Computed values

[PBEsol] Ta diffusion along the coincident-site Cu(111)/Si3N4(0001) heterointerface (β-Si3N4), matched at 9:1 surface cells, rotated by 0°, Si3N4 strained by -0.3% and -0.3% (remark: the same calculation in r2SCAN missed its lab check; an idealized interface): migration barrier of the Ta_Cu–V_Cu complex in the [-101] direction = 1.38 eV, migration barrier of the Ta_Cu–V_Cu complex in the [1-21] direction = 1.38 eV, Ta interstitial(cy) migration barrier along [-101] = 1.20 eV, Ta interstitial(cy) migration barrier along [1-21] = 1.20 eV
[PBEsol] Ta diffusion in the Cu bulk (remark: the same calculation in r2SCAN missed its lab check): Em of the Ta–vacancy complex on Cu sites = 0.75 eV